compound & symmetry & case & method & remark & maximum zone-center phonon frequency (no LO-TO splitting) [1/cm] \\
\hline
cubic Ca$_3$AlO & Pm$\bar{3}$m, no. 221 & +0.5% uniaxial deformation along [110] & HSE06 hybrid DFT & doubtful: the k-mesh, or the interpolation on it, may be too coarse; without LO-TO splitting & 284 \\